Calculated properties

We ran ωB97X-D3(BJ) on the pre-reaction complex of the gas-phase ligand exchange ScBr$_{3}$ + SiH(CH$_{3}$)$_{3}$ → ScHBr$_{2}$ + SiBr(CH$_{3}$)$_{3}$ (singlet state) and found that its relative entropy at 298 K and 1 bar (vs. separated reactants) is -144.5 J/(mol K), its scandium–silicon interatomic distance for the additional bond joining the reactants is 3.26 Å, its Mayer bond order of the extra scandium–silicon bond connecting the two reactant fragments is 0.18 and its Hirshfeld group charge Q of the atoms originating from the first reactant is -0.23 e. We ran TASK on interstitial O at the interface between SiO$_{2}$ and Si$_{0.75}$Ge$_{0.25}$(001) strained to the Si lattice (on the a-SiO$_{2}$ side, 2.4 Å from interface 1, bonds to Si: 2 at charge 0, 2 at charge -2) (remark: one site in one model; the defect moves or rebonds away from this site; its depth differs with its charge; the same calculation in HSE06 missed its lab check) and found that its Hubbard U of the defect level, U_eff, with q = -1 as the middle charge state is 0.54 eV. We ran r2SCAN molecular dynamics on the recoil ejection of OH from the surface of rearranged form of amorphous Al2O3 with OH (kick along the outward normal to the group OH as a whole, which has 1 O-Al bond to the surface and whose O lies 0.41 Å below the highest atom, 1.11 nm² cell at 0 K, one trajectory after a recoil of 7.591 eV) (remark: a learned potential made the glass) and found that its maximum substrate atom displacement at the moment of OH escape is 0.83 Å. We ran r2SCAN on HSE06 geometries on Al on Ge's site next to N on O's site in alpha-quartz GeO2 [P3121] (charge +1, spin 1/2, about C1 symmetry, nucleus: N with 1 O at 1.33 Å, 1 Ge at 1.92 Å and 1 Al at 1.94 Å, part of the defect and with the most spin) and found that its C$_{Q}$(¹⁴N) is 4.76 MHz and its ∫(ρ↑ − ρ↓) dV over the atom's Voronoi cell is 0.662 electrons. We ran r2SCAN on the molecular N$_{2}$ interstitial defect in amorphous InZnO (In/Zn = 1/5) (charge 0, as an N2 molecule, with N bonded to no metal, and N bonded to Zn at 2.23 Å) (remark: a learned potential made the glass) and found that its d(N–N) is 1.096 Å, its highest harmonic wavenumber of the defect with the host atoms frozen is 2353 1/cm and its average Bader charge of those N atoms is -0.05 e. When Pca2₁ Hf$_{0.5}$Zr$_{0.5}$O$_{2}$ with Zn on 6.25% and W on 6.25% of the cation sites (no applied stress, Hf$_{14}$Zr$_{14}$Zn$_{2}$W$_{2}$O$_{64}$ quasirandom supercell (one configuration), homogeneous reversal via polar-spacer layer interchange) is calculated with r2SCAN+rVV10 (remark: not checked against measurements; another path to the same state is lower), the transition-state energy for polarization switching, relative to the initial polar state is 71.9 meV per formula unit. When the reaction Al(CH3)3* → Al(CH3)2* + CH3* on Al-terminated γ-TiAl(110) precovered with 6.6 I per nm² (simulation cell of 1.37 nm² in the surface plane) is calculated with harmonic transition-state theory on r2SCAN+rVV10//rev-vdW-DF2 (remark: the same calculation in rev-vdW-DF2 missed its lab check on clean surfaces' barriers; the surface itself rearranges; the saddle has no imaginary mode on a rigid slab; the layer rearranges into a higher form than its reference, and a lower one may exist; may include a further rebuilding of the surface; getting through the layer probably has a higher barrier; the slab's lower magnetic state isn't used; may be too fast, as any rise to the separated fragments isn't counted), the base-10 logarithm of the forward reaction rate constant in s⁻¹ at 200 °C is -6.7, the base-10 logarithm of the forward reaction rate constant in s⁻¹ at 300 °C is -3.9 and the base-10 logarithm of the forward reaction rate constant in s⁻¹ at 400 °C is -2.0. When a pair made of C incorporated on the Si sublattice and Ti incorporated on the Si sublattice in β-Si$_{3}$N$_{4}$ (M$_{tot}$ = 0 μ_B at q = -2, M$_{tot}$ = 1 μ_B at q = -3, metastable state at q = -3) is calculated with DD-r2SCAN (remark: the spin is unsure), the (-2/-3) CTL above the VBM is 5.47 eV and the (-2/-3) CTL below the CBM is 1.48 eV. When anatase-phase TiO$_{2}$ (space group I41/amd) with 0.781% of the O atoms replaced by Cl (4.6×10²⁰ cm⁻³) (dopants neutral and periodically arranged, cell fixed at undoped r2SCAN, Wyckoff site symmetry m, no SOC) is calculated with r2SCAN (remark: the same calculation in HSE06 missed its lab check; another form is close in energy, and other methods may prefer it), the calculated band gap change of the undoped host at the same electron concentration in a jellium background is 0.021 eV, the electron optical effective mass (undoped host, same electron concentration, jellium background) is 0.773 m_0 and the bare free-carrier plasmon energy of the impurity-free host with the same number of added electrons in jellium is 0.903 eV. When wz-Zn$_{0.67}$Mg$_{0.33}$O with Si and compensating vacancies on 4.17% and 4.17% of the cation lattice sites, respectively (unstressed single-domain crystal, disorder represented by a single Zn$_{28}$Mg$_{16}$Si$_{2}$O$_{48}$ quasirandom cell) is calculated with r2SCAN (remark: not checked against measurements), the piezoelectric tensor component e$_{33}$ is 1.41 C m⁻², the piezoelectric tensor component e$_{31}$ is -0.53 C m⁻², the piezoelectric tensor component e$_{15}$ is -0.42 C m⁻² and the piezoelectric modulus e$_{31}$,f of a laterally clamped film is -1.29 C m⁻². When a surface Zr atom (bonded to 5 O, and to Cl of the adsorbate; 0.8 Å below the adsorbate-free surface's top heavy atom) beside the adsorbed product of the step TiCl3* → TiCl2* + Cl* (earlier: TiCl4 dissociates at its bond to Cl) on clean m-ZrO$_{2}$(-111) (at a coverage of 0.75/nm²) is calculated with HSE06 ΔSCF on r2SCAN+rVV10 geometries (remark: its lab check passed, but had no case like this; the product may have lower forms; less sure for a transition metal in a compound), the Zr 3d5/2 binding energy shift relative to the substrate peak is 0.05 eV. We ran PBEsol on one Ni adatom on unpassivated Si(100) with buckled Si–Si dimers in a p(2×2) arrangement (not reacted with the substrate) (remark: the same calculation in r2SCAN+rVV10 missed its lab check; may include a change of the surface itself; an atom lies within the surface) and found that its energy gain on adsorption of an isolated atom, E(slab) + E(free atom) − E(adatom/slab) is 6.20 eV. When the homogeneous gas reaction in which HfH$_{2}$F$_{2}$ and SiH$_{4}$ swap ligands to yield HfH$_{3}$F and SiH$_{3}$F is calculated with CCSD(T)//ωB97X-D3(BJ) (remark: not checked against measurements), the ΔH$_{r}$(T = 298 K) is 120.2 kJ mol⁻¹. We ran LAK ΔSCF on r2SCAN geometries on an In atom (with a share of the trapped electrons; neighbours O at 2.08, 2.14, 2.23 and 2.28 Å; nearest metal In at 2.76 Å; 2.11 Å from the defect) at an O vacancy with one H 3.6 Å away (charge -1; as H on metal; the missing O was bonded to 2 In and 1 Zn; the metals nearest to the vacant site are In at 1.6 Å, In at 2.1 Å, In at 2.2 Å, Zn at 2.6 Å and Zn at 3.1 Å) in amorphous 3:1:1 indium-gallium-zinc oxide (remark: not checked against measurements; a learned potential made the glass; it may ionize in a larger cell; metals trap two of the electrons, and in HSE06 such forms are almost never as stable as charge +1; without the cell's charged background, about 0.2 eV higher per unit of positive charge) and found that its In 3d core-level binding energy shift relative to the In average in the defect-free film is -0.43 eV. When an O atom (bonded to 3 In and 1 Zn at 2.03 to 2.48 Å) in amorphous indium zinc oxide with an atomic In:Zn ratio of 2:1 (pristine, quenched model 8) is calculated with r2SCAN (remark: such values missed their lab check; a learned potential made the glass), the C_Q(¹⁷O) is 2.55 MHz and the quadrupolar asymmetry is 0.78. When the reaction RhCl(PF3)2* + B* → Rh(PF3)2* + BCl* on Rh(100) is calculated with optB88-vdW//rev-vdW-DF2 (remark: the same calculation in rev-vdW-DF2 missed its lab check; a bond is so stretched that an adsorbate may be little more than its pieces; the barrier may be far too high, as the path may not begin at the reactant's lowest pose), the transition-state energy relative to the separately adsorbed reactants is 0.91 eV. When the reaction O-H* + O-ZnCl* → (O)2Zn* + HCl (later ligand exchange; following O-H* + ZnCl2 → O-ZnCl* + HCl; the grafted Zn is bonded to one O and one OH of the surface) on hydroxylated wurtzite ZnO(0001), with 5.6 bridging OH per nm² (1.08 nm² cell) is calculated with r2SCAN+rVV10 (remark: the polar slab has an unscreened field; the saddle may be that of another motion), the surface-normal dipole of the simulation cell at the TS minus that of the surface before reaction (positive outwards) is 0.01 e Å. We ran LDA on r2SCAN+rVV10 geometries on (001)-oriented polar orthorhombic Hf$_{0.5}$Zr$_{0.5}$O$_{2}$ (space group Pca2_1) between short-circuited (110)-oriented molybdenum electrodes (8 cation planes thick, ordered alloy, bcc Mo strained to fit the film, single domain, polarization counted from cubic fluorite, with In in place of all the outermost cations and 1/2 O removed for each outermost cation at its top interface, polarized toward the top interface) (remark: not checked against measurements; an interface reacted) and found that its out-of-plane electric field in the film (negative when opposite to the polarization) is 3.2 MV/cm. When a surface Hf atom (bonded to 4 F and 4 O; 2.2 Å below the adsorbate-free surface's top heavy atom) beside intact adsorbed H2S on F-terminated m-HfO$_{2}$(-111) (18.3 F nm⁻²) (at a coverage of 0.76/nm²) is calculated with r2SCAN on r2SCAN+rVV10 geometries (remark: the surface is metastable, as it has a lower form; a bond of the surface opens), the Bader atomic charge q(Hf) in the electronic ground state is 2.73 e and the Bader atomic charge q(Hf) in the core-hole final state, hole charge counted is 2.92 e. We ran r2SCAN+rVV10//rev-vdW-DF2 on SiH$_{2}$OC(CH$_{3}$)(CHC(CH$_{3}$)(O))* → SiHOC(CH$_{3}$)(CHC(CH$_{3}$)(O))* + H* on Pt(111) (remark: not checked against measurements) and found that its ΔE$_{rxn}$ (species adsorbed separately) is -1.31 eV. When an ordered monolayer of the amine C18H39N (R-NH2 → RNH2*, R = octadecyl) on bare (110) surface of NiAl (coverage 4.33 molecules nm⁻², 1 per surface cell) is calculated with rev-vdW-DF2 (remark: this kind of calculation missed its lab check; such tilts were far too large), the chain tilt angle from the surface normal is 40 degrees. We ran RPBE on Ge at the Σ13 (31-40)[0001] symmetric tilt grain boundary in hcp Ru (one solute atom per 0.83 nm²) (remark: the same calculation in r2SCAN missed its lab check) and found that its lowest segregation energy, referenced to a substitutional site in bulk Ru (negative values favour segregation) is -1.19 eV. When a Ge dangling bond (backed by two Si and one Ge) near the interface of SiO2 on relaxed Si0.25Ge0.75(001) (1.4 Å into the Si0.25Ge0.75 from interface 1, total charge +1, reaction: Ge-H → bare Ge + H in a nearby bond) is calculated with HSE06 + transition-state theory with a kT/h prefactor (remark: one path at one site in one model; this method missed its lab check), the log10 k$_{r}$ (s⁻¹, ZPE-corrected, T = 125 °C) is 6.6 and the log10 k$_{r}$ (s⁻¹, ZPE-corrected, T = 400 °C) is 9.4. When an extra C atom in amorphous Ru70Ta30 (in one cell, at the most stable site, with nearby atoms Ru 2.07, Ru 2.09, Ru 2.14, Ru 2.19, Ta 2.31, Ta 2.35, Ta 2.43 Å away, without zero-point energy) is calculated with RPBE on rescaled r2SCAN geometries (remark: not checked against measurements; a learned potential made the glass), the dissolution energy at the most stable site, per atom, with diamond as reference is 0.07 eV. When Pd substituting for Ta in amorphous TaC (arithmetic mean over sites) is calculated with r2SCAN (remark: not checked against measurements; a learned potential made the glass), the ΔE$_{sub}$, reference: bulk Pd, bulk Ta is 2.11 eV. We ran r2SCAN+rVV10 on the band of the rock of CH3 bonded to N (the 2nd highest in wavenumber of 3 such; one mode per cell) at the reacting site before the step O-H* + (O)2Hf(C5H5)(NMe2)* → (O)3Hf(C5H5)* + HNMe2 (earlier: HfCp(NMe2)3 binds at O-H and loses NMe2 as HNMe2, then the grafted group loses NMe2 as HNMe2 to another O-H) on amorphous SiO2 with 4.1 OH per nm² (1.5 nm² cell) (remark: such values missed their lab check in r2SCAN+rVV10; one small patch, and a learned potential made the glass) and found that its ν̃_harm is 1147 1/cm and its ω$_{harm}$ (D in place of H) is 927 1/cm. We ran LDA on rock-salt MgO with 2 Be for Mg in 16 formula units (one quasi-random cell, (111) film at -1% biaxial strain, space group P1, pseudocubic axes a ≤ b ≤ c) (remark: the same calculation in r2SCAN+rVV10 missed its lab check; r2SCAN+rVV10 missed a lab check of how strain shifts anatase's soft mode) and found that its soft-mode frequency along the a axis is 405 1/cm, its soft-mode fraction of the ionic dielectric tensor component ε$_{ion}$,bb is 0.14 and its relative weight of the soft mode in the phonon part of the permittivity (E ∥ c) is 0.30. We ran RPBE//r2SCAN+rVV10 on the reaction Zr* + 4 F* + 2 PMe3(g) → Zr vacancy + ZrF4(PMe3)2(g) at a top Zr atom (originally bonded to 6 F) on a-ZrF$_{4}$ (lateral cell area of 1.39 nm²) (remark: not checked against measurements; one site of one small amorphous model) and found that its overall reaction energy, normalized per atom removed is 0.68 eV. When N at a vacancy trap on the C sublattice of NbC [Fm-3m] (N neighboring 6 Nb, incl. C vacancy formation, μ_N from N$_{2}$(g), μ_C from pure C) is calculated with RPBE on rescaled r2SCAN geometries (remark: not checked against measurements; the defect's cell may have distorted, which slightly raises its energy), the energy of solution ΔE$_{sol}$ (ZPE not included) is -0.42 eV and the energy of dissolution (r2SCAN ZPVE included) is -0.42 eV. When a pair made of As incorporated on the N sublattice and B incorporated on the Ga sublattice in GaN (total spin moment of 1 μB in the +1 charge state and 0 μB in the 0 charge state) is calculated with r2SCAN, the configuration-coordinate difference ΔQ between the q = +1 and q = 0 equilibrium geometries is 1.04 amu^½ Å and the max. atomic displacement, +1/0 is 0.12 Å. When Li diffusing by the vacancy mechanism in IrAl [Pm-3m] (on the Ir sublattice, in a pair with one Ir vacancy) is calculated with r2SCAN (remark: not checked against measurements; the ideal crystal is unstable in this method; an upper bound; activation energies built on it missed their lab check), the migration barrier in all three dimensions is 4.86 eV and the maximum saddle-point energy of the dopant-moving jumps, with the lowest dopant–vacancy pair as zero is 1.82 eV. When an oxygen divacancy in ZrSiO$_{4}$ [I4$_{1}$/amd] (charge -1, spin 1/2, about C2 symmetry, nucleus: O with 1 Si at 1.62 Å and 2 Zr at 2.13 to 2.26 Å, 3.96 Å from the atom with the most spin, mean of 2 alike) is calculated with HSE06 (remark: this charge is never the stable one; the sign means little, as η is near 1), the ¹⁷O quadrupole coupling constant is -2.73 MHz and the η$_{EFG}$ is 0.92.